Computed values

Task: estimate the r2SCAN-D4//ωB97X-D3(BJ) result for the protolytic elimination of H<sub>2</sub> from SiH<sub>2</sub>IN(CH<sub>3</sub>)<sub>2</sub> + HI to form SiHI<sub>2</sub>N(CH<sub>3</sub>)<sub>2</sub> in the gas phase (remark: the same calculation in ωB97M-V missed its lab check on activation energies).
Answer: Δ‡H at 298 K (singlet PES, referenced to separated reactants) 110.5 kJ/mol

Q: What does ωB97M-V//ωB97X-D3(BJ) give for the ligand-exchange pathway from SiHCl(CH<sub>3</sub>)<sub>2</sub> + SiH<sub>4</sub> to SiH<sub>2</sub>ClCH<sub>3</sub> + SiH<sub>3</sub>CH<sub>3</sub> in the gas phase (remark: not checked against measurements)?
A: The Δ‡H at 298 K (singlet PES, referenced to separated reactants) is 271.7 kJ/mol.

Q: What does PBE0-D3(BJ)//ωB97X-D3(BJ) give for the gas-phase protolysis TaH2Cp2F + HF → TaHCp2F2 + H2 (remark: the same calculation in ωB97M-V missed its lab check on activation energies)?
A: The Δ‡H at 298 K (singlet PES, referenced to separated reactants) is 47.3 kJ/mol.

Task: estimate the ωB97M-V//ωB97X-D3(BJ) result for the protolytic elimination of HBr from TiBr<sub>2</sub>I<sub>2</sub> + HI to form TiBrI<sub>3</sub> in the gas phase (remark: this method missed its lab check on activation energies).
Answer: Δ‡H at 298 K (singlet PES, referenced to separated reactants) 71.6 kJ/mol

Task: estimate the r2SCAN-D4//ωB97X-D3(BJ) result for the ligand-exchange pathway from GeH<sub>3</sub>Cl + BH<sub>3</sub> to GeH<sub>4</sub> + BH<sub>2</sub>Cl in the gas phase (remark: not checked against measurements).
Answer: Δ‡H at 298 K (singlet PES, referenced to separated reactants) 25.9 kJ/mol

Q: What does PW6B95-D3(BJ)//ωB97X-D3(BJ) give for the protolytic elimination of HCl from TaCl<sub>5</sub> + CH<sub>3</sub>SH to form Ta(CH<sub>3</sub>S)Cl<sub>4</sub> in the gas phase (remark: the same calculation in ωB97M-V missed its lab check on activation energies; the saddle lies below the separated products)?
A: The Δ‡H at 298 K (singlet PES, referenced to separated reactants) is 14.1 kJ/mol.

Q: What does ωB97M-V//ωB97X-D3(BJ) give for the gas-phase protolysis GeH3I + HI → GeH2I2 + H2 (remark: this method missed its lab check on activation energies)?
A: The Δ‡H at 298 K (singlet PES, referenced to separated reactants) is 153.5 kJ/mol.

Task: estimate the PBE0-D3(BJ)//ωB97X-D3(BJ) result for the gas-phase oxygen transfer NbHCp2 + N2O → NbH(O)Cp2 + N2 (remark: the same calculation in ωB97M-V missed its lab check on activation energies; a far lower saddle may exist).
Answer: Δ‡H at 298 K (singlet PES, referenced to separated reactants) -39.5 kJ/mol